Computed values

formula, method, remark, E(substitutional O) − E(most stable O state there) [eV], energy penalty for interstitial occupancy by O relative to its most stable state there [eV]
diffusion of oxygen along the Σ5 (310)[001] symmetrical tilt grain boundary in body-centered cubic molybdenum, r²SCAN, this method missed its lab check, 1.27, 0.00
O diffusion in bulk Rh, r²SCAN+rVV10, the same calculation in r2SCAN missed its lab check, 0.31, 0.00
oxygen diffusion in bulk face-centered cubic aluminum, GGA-PBEsol, the same calculation in r2SCAN missed its lab check, 0.69, 0.00
O diffusion along the (10-11)[1-210] symmetric tilt grain boundary in hcp Ru, r²SCAN, this method missed its lab check, 0.40, 0.00